* MgTi2Ir3 (space group P4/mmm): HSE06 C33 248.0 GPa, C44 97.79 GPa, Poisson's ratio (Voigt–Reuss–Hill average) 0.261, longitudinal wave velocity of the polycrystalline aggregate 4.957 km s⁻¹, transverse sound velocity v_t of the polycrystalline aggregate 2.819 km s⁻¹, θ_D from elastic constants 379.0 K
* CaPdGa2Ge (space group I4mm): HSE03 C33 152.3 GPa, C44 36.41 GPa, Poisson's ratio (Voigt–Reuss–Hill average) 0.299, longitudinal wave velocity of the polycrystalline aggregate 4.545 km s⁻¹, transverse sound velocity v_t of the polycrystalline aggregate 2.431 km s⁻¹, θ_D from elastic constants 301.7 K
* ScFBrI (space group No. 160): vdW-DF-C09 C33 47.73 GPa, C44 11.37 GPa, Poisson's ratio (Voigt–Reuss–Hill average) 0.306
* Ta2CoAl3 (space group No. 166): WC C33 355.9 GPa, C44 121.8 GPa, Poisson's ratio (Voigt–Reuss–Hill average) 0.236, longitudinal wave velocity of the polycrystalline aggregate 6.002 km s⁻¹, transverse sound velocity v_t of the polycrystalline aggregate 3.527 km s⁻¹, θ_D from elastic constants 477.3 K
* Mg2Sc2Ir4B (space group No. 139): GGA-PBEsol C33 238.4 GPa, C44 31.17 GPa, Poisson's ratio (Voigt–Reuss–Hill average) 0.348, longitudinal wave velocity of the polycrystalline aggregate 4.572 km s⁻¹, transverse sound velocity v_t of the polycrystalline aggregate 2.206 km s⁻¹, θ_D from elastic constants 299.9 K
* VSn2Se6 (space group R-3): r²SCAN+D3(BJ) (remark: not the ground state; doubtful) C33 28.90 GPa, C44 10.38 GPa, Poisson's ratio (Voigt–Reuss–Hill average) 0.280
* Mg2CdZnS4 (space group No. 160): GGA-PBEsol C33 150.4 GPa, C44 46.49 GPa, Poisson's ratio (Voigt–Reuss–Hill average) 0.275, longitudinal wave velocity of the polycrystalline aggregate 5.850 km s⁻¹, transverse sound velocity v_t of the polycrystalline aggregate 3.257 km s⁻¹, θ_D from elastic constants 415.4 K
* Ta2Mo2CN (space group No. 164): GGA-PBEsol C33 462.4 GPa, C44 123.4 GPa, direction-averaged ω_p 4.994 eV, ħω_p,ab 5.210 eV, free-carrier plasma energy in the c direction 4.530 eV, direction-averaged ρλ 10.08 10⁻¹⁶ Ω m²